{"formula": "Ag2O3", "sg": "Fdd2", "case": "neutral Ag monovacancy, 30-atom host supercell, O-rich regime", "xc": "DFT-PBEsol", "energy of formation [eV]": 3.73}
{"formula": "InGaAl2Se6", "sg": "R3", "case": "neutral In interstitial, 30-atom cell, from the pure elements", "xc": "DFT-r2SCAN", "remark": "doubtful", "energy of formation [eV]": 1.88}
{"formula": "ordered Sc0.875Al0.125N", "sg": "C2/m", "case": "neutral N monovacancy (site 3 of 4), 32-atom supercell, referenced to the pure elements", "xc": "DFT-r2SCAN", "remark": "doubtful: it includes the strain energy of another functional's geometry", "energy of formation [eV]": 4.10}
{"formula": "ordered AlTe0.5Se0.5", "case": "neutral Te monovacancy in a sheet, 36-atom supercell, referenced to the pure elements", "xc": "PBE+D3(BJ)", "remark": "doubtful: it includes the strain energy of another functional's geometry", "energy of formation [eV]": 1.91}